| crystal | case | theory | remark | site-projected s spin magnetisation (PAW sphere) [electrons] | spin-up minus spin-down p occupancy of the atom's PAW sphere [electrons] | spin-up minus spin-down d occupation in the atom's PAW sphere [electrons] |
|---|---|---|---|---|---|---|
| InGaZnO4 in a low-density amorphous state at 4.75 g/cm³ | Ga atom (neighbours O at 1.81, 1.82 and 1.91 Å; nearest metal In at 3.10 Å; 1.69 Å from the defect) with the most spin in its sphere at an O vacancy (charge +1; the missing O was bonded to 2 In and 1 Ga; nearest metals Ga at 1.7 Å, In at 2.0 Å, In at 2.3 Å, Ga at 3.3 Å and Zn at 3.8 Å) | HSE06 on r2SCAN geometries | a learned potential made the glass; this form is never the stable one in HSE06 | 0.050 | 0.060 | 0.012 |